DFT-r2SCAN predicts that BaFePu2N4 [Cmcm] has a Fe local moment of -3.08 μB and a Pu local moment of 3.67 μB.

r²SCAN+U gives V<sub>5</sub>CrO<sub>12</sub> [C2] a Cr local moment of 2.43 μB.

DFT-r2SCAN gives Fe<sub>8</sub>Cr [I4/mmm] a Cr local moment of -2.56 μB.

DFT-r2SCAN predicts that Fe6GaGe [P4/mmm] has a Ga local moment of -0.17 μB and a Ge local moment of -0.16 μB.

r²SCAN+U+rVV10 predicts that WF<sub>5</sub> [C2/c] has a W local moment of 0.42 μB.

r²SCAN+U+rVV10 predicts that MoRbH<sub>2</sub>Cl<sub>8</sub> [P-1] has a Mo local moment of 0.78 μB.

DFT-r2SCAN gives MnY3Na4S8 [R-3m, #166] a Mn local moment of 4.00 μB.

r²SCAN+U+rVV10 predicts that CrRb<sub>4</sub>Br<sub>6</sub> [P4/mnc] has a Cr local moment of 3.58 μB.